Simulation summary

compound; space group; functional; magnetization M [μB per atom]
LiCa2Fe2; C2/c; DFT-PBE; 0.91